Calculated properties

r2SCAN gives HgGeF6 in No. 148 a compression modulus of 31 GPa.

BEEF-vdW predicts that NbWSe3Te in P3m1 has a compression modulus of 25 GPa.

PBEsol gives hcp Mn in P63/mmc a compression modulus of 311 GPa. Experimentally, Mn (cubic, I-43m) has a bulk modulus of 125 GPa (293 K, adiabatic).

PBEsol gives CdSrC2N4 in No. 166 (superlattice with a 1 + 1 repeat) a compression modulus of 77 GPa.

HSE06 predicts that Zr2Ti3Ir in R-3m has a compression modulus of 145 GPa.

rVV10 gives Sb4S5 in No. 4 a compression modulus of 15 GPa.

HSE06 gives Au5AgPt2 in No. 139 a compression modulus of 164 GPa.

PBEsol gives zinc-blende GaBi in F-43m a compression modulus of 42 GPa.

MACE-MPA-0+D3(BJ) (machine-learned potential) gives Bi6Ca4O13 in No. 38 a compression modulus of 63 GPa.

HSE06 predicts that Y4GePTe2 in No. 10 has a compression modulus of 71 GPa.

MACE-MPA-0 (machine-learned potential) gives GeHf2C3 in No. 156 a compression modulus of 141 GPa.

PBEsol predicts that HfK2Cl4Br2 in No. 87 has a compression modulus of 11 GPa.

PBEsol gives AlInTe3 in No. 11 a compression modulus of 15 GPa.

LDA predicts that InCdPTe in No. 160 has a compression modulus of 57 GPa.

MACE-MPA-0 (machine-learned potential) gives ordered Mg0.75Cd0.25O in No. 65 a compression modulus of 139 GPa.

PBEsol predicts that Ga5MgO8 in No. 216 has a compression modulus of 174 GPa.

PBEsol predicts that InTlTeS4 in No. 82 has a compression modulus of 18 GPa.

PBEsol gives TiHfCN in No. 31 a compression modulus of 243 GPa.

PBEsol predicts that Ni3PdZn8 in Pm-3m has a compression modulus of 106 GPa.

PET-MAD-S 1.6 (machine-learned potential) predicts that GaZn2MgCa in No. 119 has a compression modulus of 54 GPa.

PET-OMat-S (machine-learned potential) gives Co3NiCu2In2 in Fmmm a compression modulus of 132 GPa.

PET-MAD-S 1.6 (machine-learned potential) gives ordered Sr0.5Ca0.5Cd in No. 225 a compression modulus of 31 GPa.

PET-OMat-S (machine-learned potential) gives Sc2NiBi in Amm2 a compression modulus of 79 GPa.

MACE-MPA-0 (machine-learned potential) predicts that ZnMnNiSr in No. 160 has a compression modulus of 52 GPa.